Calculated properties

SOGGA11 gives Mg6ZrSc7 [Amm2] a calculated bandgap of 0.00 eV.

HSE gives the (11-20) surface of FePt2Au [R-3m] (4.1 Å film) a calculated bandgap of 0.00 eV.

HSE gives a (10-10) slab of V6Au [R-3] (6.4-Å-thick slab) a calculated bandgap of 0.00 eV.

OFR2 predicts that ZrIr6Al5 [Cmmm] has a calculated bandgap of 0.00 eV.

GGA-PBEsol gives a (100) slab of Fe5Ga [C2/m] (6.9-Å-thick slab) a calculated bandgap of 0.00 eV.

HSEsol gives Sn6CuAg5 [R-3] a calculated bandgap of 0.00 eV.

HSE predicts that the (100) surface of Sn2HgS3 [I4/mmm] (3.9 Å film) has a calculated bandgap of 2.28 eV.

r²SCAN gives a (110) slab of BaHg2 [Imma] (6.5-Å-thick slab) a calculated bandgap of 0.00 eV.

sX-LDA predicts that Pb4SnS2Se3 [Cm] has a calculated bandgap of 0.32 eV.

r²SCAN+rVV10 predicts that an isolated sheet of WMoO6 [Pm] (2 layers thick) has a calculated bandgap of 1.07 eV.

HISS gives a (001) slab of MoAl4 [I4/m] (10.5-Å-thick slab) a calculated bandgap of 0.00 eV.

r²SCAN+SOC gives a (10-11) slab of HfCu2 [P6/mmm] (11.2-Å-thick slab) a calculated bandgap of 0.00 eV.